Computed values

At the ωB97M-V/SMD//B3LYP-D4 with no outer waters level, [Al(SO$_4$)(H$_2$O)$_5$]⁺ in aqueous solution (octahedral, singlet, ligand bound by 1 sulfuryl O; ligand, in any protonation state: sulfate) shows a Wiberg bond order from Al to the ligand's sulfuryl O of 0.48, a lowest Wiberg bond order from Al to water of 0.36 and a highest Wiberg bond order from Al to water of 0.38.
At the GGA-PBEsol level, the CsCl-type RuAl(110)–rock-salt TaN(111)–CsCl-type RuAl(110) trilayer with 3 atomic planes of Ta-terminated TaN (bottom layer first, near-coincidence cell with 8, 12 and 8 surface unit cells, strain no more than 3%, twist angles between neighbouring crystals' close-packed directions θ$_1$ = 7°, θ$_2$ = 7°) (remark: the same calculation in r2SCAN missed its lab check; an idealized interface) shows a work of adhesion (between the TaN and the upper RuAl) of 5.40 J/m².
According to ωB97M-V/C-PCM//B3LYP-D4, the aqueous cleavage of the Si-O bond of Si-OH at a corner of the cage Si4O6, whose other corners bear H (a cluster model of SiO2) by HF2⁻ (3 extra explicit H2O, [etchant] = 1 M, associative pathway) (remark: this method missed its lab check) has a Gibbs energy of the reactant complex relative to the separated reactants (25 °C) of 14.6 kJ/mol, a Gibbs energy of the first transition state relative to the separated reactants (Si-F forms and H transfer, 25 °C) of 37.3 kJ/mol, a Gibbs energy of the first intermediate relative to the separated reactants (adduct, 25 °C) of 9.8 kJ/mol, a Gibbs energy of the second transition state relative to the separated reactants (Si-O forms and H transfer, 25 °C) of 23.4 kJ/mol, a Gibbs energy of the second intermediate relative to the separated reactants (adduct, 25 °C) of 9.9 kJ/mol and a Gibbs energy of the third transition state relative to the separated reactants (Si-O breaks and H transfer, 25 °C) of 23.6 kJ/mol.
At the rev-vdW-DF2 level, an ordered monolayer of the phosphonic acid C12H27O3P (R-PO(OH)2 → RPO3H* + H*, R = dodecyl, H* on a surface anion) on clean (001) surface of monoclinic WO$_3$ (remark: not checked against measurements; a small difference, which magnifies errors; at one density or more, protons moved, so the layer isn't quite the equation's product) shows a reaction energy per added molecule (on going from 1.84 to 3.69 per nm², negative if favourable) of -2.8 eV.
At the r2SCAN+rVV10 level, the reaction SiH2(g) → SiH2* (addition to dangling bonds; the Si atom bridges the two sites) at two neighbouring top atoms (bare Si and bare Si) on otherwise H-covered (0001) surface of 4H-SiC (periodic surface cell, 0.98 nm²) shows a length of the new Si-Si bond in the product (shorter of two) of 2.45 Å and a length of the new Si-Si bond in the product (longer of two) of 2.45 Å.
According to r2SCAN ΔSCF on r2SCAN+rVV10 geometries, an O atom (bonded to H and C, and to Ga of the surface) of intact adsorbed MeOH on bare GaAs (110) substrate (surface coverage 0.74 nm⁻²) (remark: its lab check passed, but had no case like this) has a core-level O 1s binding energy (from the vacuum level of the adsorbate-free surface, calibrated to one measured line) of 538.57 eV.
At the r2SCAN+rVV10//rev-vdW-DF2 level, C2H2 adsorbed on Rh(111) (remark: the same calculation in rev-vdW-DF2 missed its lab check on binding energies; the slab's lower magnetic state isn't used) shows a harmonic free energy of adsorption at 10 Pa (200 °C) of -1.91 eV, a harmonic free energy of adsorption at 10 Pa (300 °C) of -1.66 eV and a harmonic free energy of adsorption at 10 Pa (400 °C) of -1.40 eV.
At the GGA-PBEsol level, the Al_Mo defect in an MIM stack of amorphous SiO$_2$ between Mo(110) electrodes with an excess of 1.8 O/nm² (topmost electrode plane facing the oxide at interface 1, 6 Mo + 2 O ligands, N$_s$ = 8.9×10¹³ cm⁻²) (remark: one site in one model) shows a Bader charge of the Al atom of 1.34 e.
At the r2SCAN+rVV10 level, adsorbed N$_2$H$_4$ on a fluorinated α-Al$_2$O$_3$ (0001) surface carrying 15.3 bridging F atoms per nm² (adsorbed as the whole molecule, 0.73 per square nanometre) (remark: not checked against measurements) shows an adsorption energy (negative if bound) of -0.28 eV.
At the r2SCAN-D4//ωB97X-D3(BJ) level, the gas-phase reaction Mo(CO)5 + Si(NH2)(OSiH3)3 → MoH(NHSi(OSiH3)3)(CO)5 (second reactant: a molecular model of an amino group on oxide; surface modeled: silicon oxynitride) (remark: not checked against measurements; the pair has a much lower bound form, so the molecule may stay on the site instead; the product's new H bridges the metal and a ligand's carbon) shows a reaction enthalpy at 298 K of 44.1 kJ/mol.
At the harmonic transition-state theory on rev-vdW-DF2 level, the reaction cyclo[C(CHCH2)CHCHCHCH]* → cyclo[C(CHCH)CHCHCHCH]* + H* on Mo(110) (remark: this method missed its lab check on barriers) shows a log10 of the forward rate constant in s⁻¹ (200 °C) of 6.7, a log10 of the forward rate constant in s⁻¹ (300 °C) of 7.8, a log10 of the forward rate constant in s⁻¹ (400 °C) of 8.6 and a log10 of the backward rate constant in s⁻¹ (300 °C, per site at unit coverages) of 3.2.
According to r²SCAN, V interstitial in a-SiO$_2$ (charge +3 e, most stable site in each amorphous cell, cell-averaged) (remark: a learned potential made the glass) has a Bader charge of V of 1.95 e and a net spin moment of 2 μB.
According to transition-state theory on optB88-vdW//r2SCAN+rVV10, benzotriazole adsorbed on amorphous Si3N4 with 4.3 NH2 and 4.3 NH per nm² (1.16 nm² cell) (remark: not checked against measurements; one patch of a glass that a learned potential made; the slab has a lower form) has a Arrhenius activation energy of molecular desorption (250 °C) of 1.09 eV, a log10 of the rate constant of molecular desorption in s⁻¹ (150 °C) of 4.1, a log10 of the rate constant of molecular desorption in s⁻¹ (250 °C) of 6.7, a log10 of the rate constant of molecular desorption in s⁻¹ (350 °C) of 8.3 and a log10 of the rate constant of molecular desorption in s⁻¹ (450 °C) of 9.5.
According to ωB97M-V//ωB97X-D3(BJ), gaseous BBr2 (name: boron dibromide) (remark: not checked against measurements) has a vertical ionization energy of 8.33 eV, a vertical electron affinity of 0.92 eV, an adiabatic electron affinity of 1.69 eV and an anion vertical detachment energy of 2.57 eV.
At the LAK on r2SCAN geometries level, a Zn atom (bonded to 4 O; 3.72 Å from the defect) at an O vacancy holding two H (charge 0; as two H on metals; the missing O was bonded to 2 Ga and 2 Zn; nearest metals Ga at 1.9 Å, Zn at 2.3 Å, Zn at 2.7 Å, Zn at 3.0 Å and Ga at 3.0 Å) in amorphous Ga-Zn oxide (Ga:Zn = 1:1) (remark: such values missed their lab check; a learned potential made the glass) shows a quadrupole coupling C_Q of ⁶⁷Zn of -13.2 MHz.
At the RPBE level, host Al-O bond close to the interface of an amorphous ZrO$_2$ film on amorphous Al$_2$O$_3$ (1.0 Å into the amorphous Al2O3 from interface 1, total charge 0, reaction: among the atoms of Al-O + HF, a step that breaks Zr-F, Zr-F, O-Al, O-H and Al-O and forms O-H, Al-F and Al-F) (remark: one path at one site in one model; a more direct path may be much lower; an end point may not be fully relaxed; not checked against measurements) shows an energy of the transition state relative to the neutral site alone and HF in the gas of 2.16 eV.
According to r2SCAN-D4//ωB97X-D3(BJ), the polar dissociation of an isolated BF(NH$_2$)$_2$ molecule to B(NH$_2$)$_2$⁺ and F⁻ by electron impact (remark: not checked against measurements) has a thermochemical threshold energy at 0 K of 9.69 eV.
At the ωB97X-D3(BJ) level, the product complex of the vapor-phase ligand redistribution Ti(CH$_3$)Cl$_3$ + AlH$_3$ → TiHCl$_3$ + AlH$_2$(CH$_3$) (2S+1 = 1) shows a Al-C distance (bond that the reaction forms) of 1.94 Å and a Al-C Mayer bond order (bond that the reaction forms) of 1.11.
According to scalar-relativistic r2SCAN, an isolated pair of neutral Ba and Ta atoms (lowest electronic state found) has an energy of the next electron configuration found above the lowest (0.4 Å apart) of 0.27 eV, an energy of the next electron configuration found above the lowest (1.1 Å apart) of 0.76 eV, an energy of the next electron configuration found above the lowest (1.2 Å apart) of 0.53 eV, an energy of the next electron configuration found above the lowest (1.3 Å apart) of 0.22 eV, an energy of the next electron configuration found above the lowest (1.4 Å apart) of 0.67 eV and an energy of the next electron configuration found above the lowest (1.5 Å apart) of 0.20 eV.
According to scalar-relativistic CCSD(T), the Ca–Os pair (neutral atoms, isolated) (lowest-energy electronic solution found, vs. two non-interacting atoms) (remark: not checked against measurements; lacks spin-orbit coupling, which matters here; less sure, as one determinant describes the pair poorly) has an interaction energy (2 Å apart) of 0.488 eV.
At the rev-vdW-DF2 level, an ordered monolayer of the thiol C11H25NS (R-SH → RS* + ½ H2, R = 11-aminoundecyl) on (0001) face of bare ruthenium (molecules packed at 4.54 per nm², 2 to a cell) (remark: this kind of calculation missed its lab check; such changes were mostly too negative) shows a change in work function on coating of -2.12 eV.
At the unimolecular rate theory on PBE0-D3(BJ) level, gaseous Al(CH3CH(CH3)O)(N(CH3)2)2 (at 10 Pa with 100 Pa N$_2$ as the bath gas) (remark: the same calculation in ωB97M-V missed its lab check on main-group rates) shows a log10 of the total one-step unimolecular decomposition rate in s⁻¹ (100 °C) of -7.6, a log10 of the total one-step unimolecular decomposition rate in s⁻¹ (200 °C) of -3.1, a log10 of the total one-step unimolecular decomposition rate in s⁻¹ (300 °C) of -0.2, a log10 of the total one-step unimolecular decomposition rate in s⁻¹ (400 °C) of 1.9 and a temperature at which the total one-step unimolecular decomposition rate reaches 0.01 s⁻¹ of 235 °C.
According to ωB97M-V//r2SCAN+rVV10, the etch reaction CuI(s) + HNMe2(g) → Cu(NMe2)(g) + HI(g) of crystalline CuI in F-43m (remark: only r2SCAN+rVV10 has a lab check's verdict) has an overall reaction energy per atom removed of 4.58 eV.
At the HSE level, a Co$_\text{Mo}$ center in 2H-MoS$_2$ in P6$_3$/mmc (atoms exchanged with reservoirs of the pure elements) (remark: a hybrid suits this metal reservoir poorly; not checked against measurements) shows a formation energy with Fermi level in mid gap of 4.00 eV, a most stable charge with Fermi level in mid gap of -1 e, a formation energy with Fermi level at valence band top (charge 0) of 4.34 eV, a formation energy with Fermi level at valence band top (charge -1) of 4.73 eV and a formation energy with Fermi level at valence band top (charge -2) of 5.72 eV.
At the HSE level, cubic Nb$_3$Rh in Pm$\bar{3}$n (r2SCAN lattice parameters and atomic positions) shows a ballistic conductance per area (across the (001) plane) of 0.451 ×10¹⁵ S/m², a ballistic conductance per area (across the (110) plane) of 0.474 ×10¹⁵ S/m² and a ballistic conductance per area (across the (111) plane) of 0.501 ×10¹⁵ S/m².
At the r2SCAN+rVV10 level, the band of the Si-H stretch of SiH bonded to three Si (2 modes per cell) at the reacting site after the step SiH3Cl(g) → SiH3* + Cl* (at two bonded surface atoms (bare Si and bare Si)) on otherwise H-saturated Si(110) surface (supercell cross-section 1.3 nm²) (remark: the product may have lower forms) shows a harmonic wavenumber of the band's lowest mode of 2168 cm-1 and a harmonic wavenumber of the band's highest mode of 2176 cm-1.
According to r2SCAN+rVV10, the short-circuited TaN(111)/wz-Ga$_{0.67}$Sc$_{0.33}$N(0001)/TaN(111) heterostructure with each electrode terminated by its N plane (8-cation-plane alloy film, zigzag-chain minority-cation order, TaN (rock salt) strained to match, abrupt contacts, single-domain state, planes indexed from the contact P points away from) (remark: not checked against measurements; the electrode is strained by up to 6.5%; an electrode reconstructed) has an out-of-plane polar cation-anion offset in cation plane 7 of 0.56 Å and an out-of-plane polar cation-anion offset in cation plane 8 of 0.57 Å.
According to LAK on r2SCAN geometries, an In atom (bonded to 5 O; 2.90 Å from the defect) at an O vacancy holding two H (charge +2; as one H on metal and a hydroxyl; the missing O was bonded to 1 In, 1 Ga and 1 Zn; nearest metals Zn at 1.9 Å, Ga at 2.0 Å, In at 2.5 Å, Ga at 2.7 Å and Ga at 3.1 Å) in InGaZnO$_4$ (amorphous) (remark: such values missed their lab check, which had only other elements; a learned potential made the glass; the sign means little, as η is near 1) has a quadrupole coupling C_Q of ¹¹⁵In of -189 MHz.
At the scalar-relativistic PBE0 level, the S–Zn pair (neutral atoms, isolated) (lowest electronic state found, head-on collision, vs. center-of-mass energy) (remark: not checked against measurements) shows a distance of closest approach (at 1 eV) of 1.653 Å, a distance of closest approach (at 3 eV) of 1.561 Å, a distance of closest approach (at 10 eV) of 1.387 Å, a distance of closest approach (at 30 eV) of 1.168 Å, a distance of closest approach (at 100 eV) of 0.902 Å and a distance of closest approach (at 300 eV) of 0.693 Å.
According to r2SCAN-D4//ωB97X-D3(BJ), the gas-phase dissociative electron attachment e⁻ + InMeCl2 → InMeCl + Cl⁻ (remark: not checked against measurements) has a thermochemical threshold energy at 0 K of 0.30 eV.
According to r2SCAN with HSE06 band edges, a Cr$_\text{Hf}$ center in orthorhombic HfO$_2$ in Pca2$_1$ (remark: this method missed its lab check on levels) has a zero phonon line (electron capture at charge 0) of 4.12 eV, a relaxation energy (electron capture at charge 0) of 1.18 eV, a mean phonon energy (electron capture at charge 0) of 71 meV, a lower bound on the Huang Rhys factor (electron capture at charge 0) of 16.8, a classical barrier to nonradiative capture (electron capture at charge 0) of 1.81 eV and an emission width at 300 K (electron capture at charge 0) of 0.73 eV.
At the LC-ωPBE-D3(BJ)/SMD//B3LYP-D4 level, the aqueous cleavage of the Si-O bond of Si(OSiH3)(OH)2-OSiH3 (a cluster model of SiO2) by HF with acetic acid (3 further explicit waters, etchant at 1 mol/L, its parts already together, associative path) (remark: this method missed its lab check; in ωB97M-V/SMD it lies below a neighboring minimum, so is no barrier from that side) shows a Gibbs energy of the second transition state relative to the separated reactants (H transfer, 25 °C) of 36.9 kJ/mol and a Gibbs energy of the third transition state relative to the separated reactants (Si-O breaks, 25 °C) of 39.0 kJ/mol.